Lu2Ba2O5 (space group #46) | DFT-r2SCAN | density 7.31 g/cm^3 | formation energy with respect to competing phases 36 meV atom⁻¹ | E_coh per atom 6.36 eV atom⁻¹
HgBiSb (space group R3m) | r2SCAN+rVV10 | density 9.08 g/cm^3 | E_coh per atom 1.95 eV atom⁻¹ | DOS(EF) 0.213 per eV per atom
Ni7CaO12 (space group #204) | DFT-r2SCAN | density 5.93 g/cm^3 | formation energy with respect to competing phases 42 meV atom⁻¹ | E_coh per atom 4.69 eV atom⁻¹ | DOS(EF) 0.13 per eV per atom
MgCu2GeTeSe3 (space group #8) | DFT-r2SCAN | density 5.10 g/cm^3 | formation energy with respect to competing phases 47 meV atom⁻¹ | E_coh per atom 3.41 eV atom⁻¹
FeCu4Ge2S7 (space group #5) | DFT-r2SCAN | density 4.40 g/cm^3 | formation energy with respect to competing phases 0 meV atom⁻¹ | E_coh per atom 3.93 eV atom⁻¹; vs lab value: density = 4.35 g/cm³ (monoclinic, X-ray density)
V4O7F5 (space group #1) | r2SCAN+U | density 3.40 g/cm^3 | formation energy with respect to competing phases 7 meV atom⁻¹
CrMgF6 (space group #148) | r2SCAN+U | density 3.29 g/cm^3 | formation energy with respect to competing phases -41 meV atom⁻¹
caesium tetratitanate (Cs2Ti4O9) (space group #12) | DFT-r2SCAN | density 4.43 g/cm^3 | formation energy with respect to competing phases -15 meV atom⁻¹ | E_coh per atom 6.14 eV atom⁻¹
Mg2P2Se6 (space group #148) | r2SCAN+rVV10 | density 4.06 g/cm^3 | formation energy with respect to competing phases -94 meV atom⁻¹ | E_coh per atom 3.42 eV atom⁻¹
Ru2TiSc (space group #225) | DFT-r2SCAN | density 8.03 g/cm^3 | formation energy with respect to competing phases 23 meV atom⁻¹ | E_coh per atom 6.03 eV atom⁻¹ | DOS(EF) 0.50 per eV per atom
Zr4N (space group Cmce) | DFT-r2SCAN | density 6.44 g/cm^3 | formation energy with respect to competing phases -2 meV atom⁻¹ | E_coh per atom 6.33 eV atom⁻¹ | DOS(EF) 0.56 per eV per atom
Ni9Mn2Nb (space group #123) | DFT-r2SCAN | density 8.80 g/cm^3 | formation energy with respect to competing phases 36 meV atom⁻¹ | E_coh per atom 4.74 eV atom⁻¹ | DOS(EF) 0.59 per eV per atom
HfSc2O5 (space group #62) | DFT-r2SCAN | density 6.98 g/cm^3 | formation energy with respect to competing phases 124 meV atom⁻¹ | E_coh per atom 7.29 eV atom⁻¹
ordered Hf0.5Zr0.5W2 (space group #216) | DFT-r2SCAN | density 15.14 g/cm^3 | formation energy with respect to competing phases 0 meV atom⁻¹ | DOS(EF) 0.38 per eV per atom
VRb2F5 (space group #123) | DFT-r2SCAN | density 3.44 g/cm^3 | formation energy with respect to competing phases -17 meV atom⁻¹
zinc-blende AlAs (space group F-43m) | r2SCAN+rVV10 | density 3.72 g/cm^3 | formation energy with respect to competing phases -608 meV atom⁻¹ | E_coh per atom 4.01 eV atom⁻¹; vs lab value: density = 3.731 g/cm³ (cubic, single crystal), cohesive energy = 3.78 eV per atom (bulk 3D crystal)